{"compound": "freestanding (001)-oriented ZrO2 thin film 8 cation layers thick, cut from the ferroelectric orthorhombic Pca2_1 phase", "system": "without surface passivation, polar axis along [001], surfaces designated by the film's polarization as cut", "method": "r²SCAN+rVV10", "remark": "not checked against measurements; the film left that phase as it relaxed, and what it became depends on the search", "average bond length of 2-fold coordinated O at the positive polar surface [Å]": 2.04, "average Bader charge of O_2c on the P+ surface [e]": -1.27, "average bond length of 3-fold coordinated O at the positive polar surface [Å]": 2.07, "average Bader charge of O_3c on the P+ surface [e]": -1.30, "average bond length of 4-fold coordinated O at the positive polar surface [Å]": 2.25, "average Bader charge of O_4c on the P+ surface [e]": -1.37}
{"compound": "unsupported 6-cation-layer HfO2 (100) slab cleaved from the antipolar Pbca phase", "system": "indexed with a = 10.0 Å, b = 5.2 Å, c = 5.0 Å, clean slab biaxially strained by -1.5%", "method": "r²SCAN+rVV10", "remark": "not checked against measurements", "average M–O_2c bond length at the higher-vacuum-level surface [Å]": 2.02, "mean Bader charge on O atoms coordinated to 2 cations on the higher-vacuum-level face [e]": -1.27, "average M–O_3c bond length at the higher-vacuum-level surface [Å]": 2.07, "mean Bader charge on O atoms coordinated to 3 cations on the higher-vacuum-level face [e]": -1.30, "average M–O_4c bond length at the higher-vacuum-level surface [Å]": 2.19, "mean Bader charge on O atoms coordinated to 4 cations on the higher-vacuum-level face [e]": -1.34}
{"compound": "free-standing Hf0.5Zr0.5O2 slab (parent phase: monoclinic P21/c, orientation: (001), cation layers: 12)", "system": "alternating Hf and Zr planes, bare surfaces", "method": "r²SCAN+rVV10", "remark": "not checked against measurements", "average M–O_2c bond length at the higher-vacuum-level surface [Å]": 2.04, "mean Bader charge on O atoms coordinated to 2 cations on the higher-vacuum-level face [e]": -1.28, "average M–O_3c bond length at the higher-vacuum-level surface [Å]": 2.05, "mean Bader charge on O atoms coordinated to 3 cations on the higher-vacuum-level face [e]": -1.28, "average M–O_4c bond length at the higher-vacuum-level surface [Å]": 2.24, "mean Bader charge on O atoms coordinated to 4 cations on the higher-vacuum-level face [e]": -1.37}
{"compound": "a free-standing (001) film of 10 cation layers cut from rutile (P42/mnm) TiO2", "system": "at +2% biaxial strain, bare", "method": "r²SCAN+rVV10", "remark": "not checked against measurements", "average bond length d_avg of O coordinated to 2 metal atoms at the surface with lower E_vac [Å]": 1.87, "⟨q_Bader⟩ of O bound to 2 cations at the lower-E_vac surface [e]": -1.14, "average bond length d_avg of O coordinated to 3 metal atoms at the surface with lower E_vac [Å]": 1.97, "⟨q_Bader⟩ of O bound to 3 cations at the lower-E_vac surface [e]": -1.13}